1. ordered Cd$_{0.25}$Zn$_{0.75}$O [Pm], -1.5% (001) biaxial strain: BLYP V/N 13.6 A^3/atom
2. TaNbVN$_{3}$ [P$\bar{6}$m2], ordered, space group P$\bar{6}$m2, 0% unlike pairs: r2SCAN V/N 10.1 A^3/atom